formula; system; theory; remark; result
thermal ALD of CuAl2 on Al-terminated θ-CuAl2(001) from Cu(hfac)(cod), then Al(CH3CH(CH2)CH3)3; doses: 10 Pa for 2 s then 100 Pa for 10 s, with 5 s purges, cod: 1,5-cyclooctadiene, hfac: hexafluoroacetylacetonate; a mean-field microkinetic model on rev-vdW-DF2 (worse than guessing on published processes); "this model missed its lab check; the precursor already loosens a ligand as it lands; the model has no sink for the precursor's carbon, so any that stays limits growth; saturation is unsure, as dense layers rebuild the surface; the cycles deposit an excess of the co-reactant's metal, with solid Al2O3 favoured; the co-reactant alone keeps depositing its own metal; not yet steady"; "net Al growth per cycle (400 °C) 110 atoms/nm²; net Cu growth per cycle (400 °C) 0.0064 atoms/nm²"
thermal ALD of NiAl on Al/Ni-terminated NiAl(110) from Ni(tmeda)Cl2, then AlCl3, then H2; doses: 10 Pa for 2 s then 100 Pa for 10 s then 100 Pa for 10 s, with 5 s purges, tmeda: tetramethylethylenediamine; a mean-field microkinetic model on RPBE//rev-vdW-DF2 (worse than guessing on published processes); "this model missed its lab check; the model has no sink for the precursor's carbon, so any that stays limits growth; the precursor may be bound too weakly, as this method favours another spin; no growth of NiAl; that may be false, as this functional puts deposition too far uphill"; "net Al growth per cycle (200 °C) 0.00 atoms/nm²; net Ni growth per cycle (200 °C) 0.0050 atoms/nm²"
thermal ALD of Ni2Al3 on Al-terminated Ni2Al3(10-11) from Ni(EtCp)2, then Al(CH3)2Cl, then H2; doses: 10 Pa for 2 s then 100 Pa for 10 s then 100 Pa for 10 s, with 5 s purges; a mean-field microkinetic model on optB88-vdW//rev-vdW-DF2 (worse than guessing on published processes); "this model missed its lab check; the model has no sink for the precursor's carbon, so any that stays limits growth; no growth of Ni2Al3, with solid C favoured; that may be false, as this functional puts deposition too far uphill"; "net Al growth per cycle (100 °C) 0.00 atoms/nm²; net Ni growth per cycle (100 °C) 0.0072 atoms/nm²; net Al growth per cycle (200 °C) 0.00 atoms/nm²; net Ni growth per cycle (200 °C) 0.00 atoms/nm²; net Al growth per cycle (300 °C) 0.00 atoms/nm²; net Ni growth per cycle (300 °C) 0.00 atoms/nm²"
thermal ALD of CuAl on Al/Cu-terminated η2-CuAl(001) (axes b < c < a) from Cu(hfac)(vtms), then Al(CH3)3, then H2; doses: 10 Pa for 2 s then 100 Pa for 10 s then 100 Pa for 10 s, with 5 s purges, hfac: hexafluoroacetylacetonate, vtms: vinyltrimethylsilane, SiC5H12; a mean-field microkinetic model on rev-vdW-DF2 (worse than guessing on published processes); "this model missed its lab check; the precursor already loosens a ligand as it lands; the model has no sink for the precursor's carbon, so any that stays limits growth; saturation is unsure, as dense layers rebuild the surface; no growth of CuAl, with solid C favoured; that may be false, as this functional puts deposition too far uphill"; "net Al growth per cycle (300 °C) 0.023 atoms/nm²; net Cu growth per cycle (300 °C) 0.011 atoms/nm²"
ZrAl3 grown by thermal ALD on Al-terminated ZrAl3(110) in the D0_23 (ZrAl3-type) structure with the pulse sequence ZrBr4 → Al(CH3)3; doses: 10 Pa for 2 s then 100 Pa for 10 s, with 5 s purges; a mean-field microkinetic model on optB88-vdW//rev-vdW-DF2 (worse than guessing on published processes); "this model missed its lab check; saturation is unsure, as dense layers rebuild the surface; no growth of ZrAl3, with solid C favoured; that may be false, as this functional puts deposition too far uphill"; "net Al growth per cycle (300 °C) 0.00 atoms/nm²; net Zr growth per cycle (300 °C) 0.00 atoms/nm²"
thermal ALD of CoAl from the cobalt diazadiene precursor Co(iPr-dad)2, followed by AlI3 and finally H2, on the Al/Co termination of CoAl(110); doses: 10 Pa for 2 s then 100 Pa for 10 s then 100 Pa for 10 s, with 5 s purges, iPr-dad: 1,4-diisopropyl-1,4-diazabutadiene; a mean-field microkinetic model on optB88-vdW//rev-vdW-DF2 (worse than guessing on published processes); "this model missed its lab check; the model has no sink for the precursor's carbon, so any that stays limits growth; self-limited growth"; "net Al growth per cycle (400 °C) 0.59 atoms/nm²; net Co growth per cycle (400 °C) 0.59 atoms/nm²"
thermal ALD of RuAl on Al/Ru-terminated RuAl(110) from Ru(tmm)(CO)3, then AlH(CH3)2; doses: 10 Pa for 2 s then 100 Pa for 10 s, with 5 s purges, tmm: trimethylenemethane; a mean-field microkinetic model on optB88-vdW//rev-vdW-DF2 (worse than guessing on published processes); "this model missed its lab check; the model has no sink for the precursor's carbon, so any that stays limits growth; no growth of RuAl, with solid C favoured; that may be false, as this functional puts deposition too far uphill"; "net Al growth per cycle (300 °C) 0.00 atoms/nm²; net Ru growth per cycle (300 °C) 0.00 atoms/nm²; net Al growth per cycle (400 °C) 0.00 atoms/nm²; net Ru growth per cycle (400 °C) 0.00 atoms/nm²"